Calculated properties

Cr3Si-type PtV3, hafnium at the vanadium position, Hf doping level: 8.33%
functional: vdW-DF2
density of states within about 0.4 eV of the Fermi energy: 1.313 states/eV per atom

Hg2ZnSe2Te (#1)
functional: GGA-PBEsol
Hg3Se2Te–Zn3Se2Te mixing energy (P31m endmembers as reference): 5.526 meV/atom